DFT results

Calculations on the SiOC(CH3)(CHC(CH3)(O)) surface species on Rh(100) with rev-vdW-DF2 (remark: this method missed its lab check) yield a ΔEf [CH4(g)/H2O(g)/SiH4(g)/H2(g) reference] of 1.64 eV.

Calculations on CHOH on Ir(111) with 5.8 preadsorbed CH3C per nm² (surface cell area 1.03 nm²) with r²SCAN+rVV10//rev-vdW-DF2 (remark: the same calculation in rev-vdW-DF2 missed its lab check on clean surfaces) yield a reaction energy to form it from the gases CH4, H2O and H2 of 1.26 eV and an adsorption energy relative to that on the clean surface (positive = destabilized) of 0.29 eV.